Simulation summary

* ordered Si$_{0.5}$Ge$_{0.5}$ in R$\bar{3}$m, biaxial ε$_∥$ = -0.75%, (0001) plane: GFN1-xTB (tight binding) cell volume per atom 22.8 A^3/atom
* AuScSeTe in P3m1, P = 2 GPa: PBE calculated density 6.736 g/cm^3, average nearest-neighbour interatomic distance 2.642 angstrom, mean first-shell distance at the Sc site 2.515 angstrom
* ordered IrGe$_{0.25}$Si$_{0.75}$ in R3: MACE-MPA-0 (machine-learned potential) cell volume per atom 13.6 A^3/atom
* MoSi2-type Au$_2$Al, ε_[001] = -3%, uniaxial: PET-OMat-S (machine-learned potential) cell volume per atom 16.7 A^3/atom
* intermetallic AgNi in P4/mmm, ε_[001] = +2.4%, uniaxial: CHGNet 0.3.0 (machine-learned potential) energy relative to the unstrained structure 2.655 meV per atom, stress along the uniaxial loading direction (positive for tension) 2.408 GPa
* AsMn$_2$SbO$_6$ in R3m: PBE a 5.592 angstrom, c lattice constant 14.62 angstrom, calculated density 5.066 g/cm^3, average nearest-neighbour interatomic distance 1.926 angstrom
* intermetallic MnFe$_3$ in C2/m, biaxial ε$_∥$ = +1%, (001) plane: PBE (remark: doubtful) net spin moment 0.81 μB/atom
* Si$_2$Ge$_5$C in P3m1: MACE-MPA-0 (machine-learned potential) formation energy per atom 0.28 eV atom⁻¹
* Zr2SSe3 in P-3m1, P-3m1 order with 25% unlike pairs: PBE+D3(BJ) cell volume per atom 23.7 A^3/atom
* chromium titanium hafnium nitride CrTiHfN$_3$ in P3m1, ε_[0001] = +2.4%, uniaxial: PBEsol N(E) within ~0.4 eV of E$_F$ 0.353 states/eV per atom, maximum site-projected spin moment 2.165 μB, energy relative to the unstrained structure 5.509 meV per atom, stress along the uniaxial loading direction (positive for tension) 7.784 GPa
* zirconium tin oxide Zr$_2$Sn$_3$O$_{10}$ in Cmmm: PBE bulk modulus 181 GPa
* BaAlSiH in P3m1, biaxial ε$_∥$ = -0.8%, (0001) plane: GW (G₀W₀@LDA) calculated electronic band gap 1.00 eV
* beta-trigermanium tetranitride, uniaxial strain ∥ [1$\bar{1}$00]: +1.5%, transverse dimensions constant: PBEsol calculated E$_g$^dir 1.942 eV
* ordered ZrS$_{1.5}$Te$_{0.5}$ in Pmn2$_1$, biaxial ε$_∥$ = -1%, (010) plane: PBE (remark: doubtful) N(E) within ~0.4 eV of E$_F$ 0.374 states/eV per atom
* intermetallic Au$_2$In$_6$Sn in P$\bar{3}$m1, ordered P3m1 structure with 33% unlike-atom pairs: PBE (remark: doubtful: it includes the strain energy of another functional's geometry) energy relative to the P$\bar{3}$m1 ordering with 33% unlike pairs 4.120 meV per atom
* sodium bismuth hafnium oxide NaBiHf$_2$O$_6$ in P4/mmm: r2SCAN cell volume per atom 13.5 A^3/atom